First-principles data

formula & space group & case & theory & remark & result \\
\hline
entrance-channel complex of the gas-phase Ru(OH)F$_{4}$ + H$_{2}$O → Ru(OH)$_{2}$F$_{3}$ + HF protolysis & - & quartet & ωB97X-D3(BJ) & - & entropy difference ΔS vs. free reactants (298 K, 1 bar) -150.0 J/(mol K); Hirshfeld group charge Q of the atoms originating from the first reactant -0.25 e; fragment spin population of reactant 1 2.99 \\
gaseous BH(NEtMe) & - & name: (ethylmethylamido)hydridoboron & binary-encounter-Bethe (BEB) theory on Hartree-Fock orbitals with an ωB97M-V threshold & this method missed its lab check & peak value of the total electron ionisation cross-section Q$_{ion}$ 12.4 Å² \\
the gas-phase dissociative ionization e⁻ + Si(CH2tBu)Cl3 → SiCl3 + CH2tBu⁺ (rearranged) + 2 e⁻ & - & - & CCSD(T)//ωB97X-D3(BJ) & not checked against measurements & thermodynamic threshold energy at 0 K 10.51 eV \\
W adatom on WSi$_{2}$(001) (C11b, Si termination) & - & ideal cut, lowest-energy termination & PBEsol & the same calculation in r2SCAN missed its lab check on pure metals' adatoms; its lowest form is W on Si's site plus Si adatom; a lower path may exist; this ideal face wouldn't be stable in equilibrium; may not be converged with the cell's size & E$_{a}$ of diffusion, formation energy included, stoichiometric crystal at 300 °C 2.85 eV \\
H_i defect in amorphous In-Si oxide, cation ratio In:Si = 14:1 & - & 152-atom sample no. 6, Fermi level at the conduction band minimum, against ½H2 & DD-PBE0 & a learned potential made the glass; the activation energy is too high, to judge by measurements on In-Ga-Zn oxides & formation energy of the most stable site plus percolation barrier for migration, charge +1 0.05 eV \\
orthorhombic disilicon dinitride oxide & #36 & point defect Bi$_{Si}$, net spin 0 μB at charge -1 and 1 μB at charge -2 & HSE06 & it has rearranged away from the named sites; one charge is never the lowest (negative U); such values missed their lab check & photoluminescence linewidth at 0 K for recombination of a valence-band hole with the defect in charge state -2 0.50 eV \\
V_O near the SiO$_{2}$/polar-face 4H-SiC interface (model 3) & - & 0.7 Å into the amorphous SiO2 from interface 1, the Si face, (0001), of 4H-SiC against SiO2, total charge 0, reaction: among the atoms of Si-Si + H2, a step that breaks H-H and forms Si-H and Si-H & r²SCAN & one path at one site in one model; not checked against measurements & reaction energy ΔE$_{r}$ (E$_{FS}$ − E$_{IS}$) -1.97 eV \\
hydroxylated anatase TiO2(001), with 4.7 terminal OH per nm² & - & reaction O-H* + O-Ti(OMe)3* → (O)2Ti(OMe)2* + MeOH (later ligand exchange; following O-H* + Ti(OMe)4 → O-Ti(OMe)3* + MeOH; the grafted Ti is bonded to one O and one OH of the surface), 1.28 nm² cell & r2SCAN+rVV10 & - & TS distance between the H and O atoms that become bonded 1.20 Å; TS distance between the Ti and O atoms that become bonded 2.29 Å; d(O–H) at the TS (bond cleaved) 1.18 Å; d(Ti–O) at the TS (bond cleaved) 2.00 Å; lower bound on the TS imaginary frequency 340 cm^-1 \\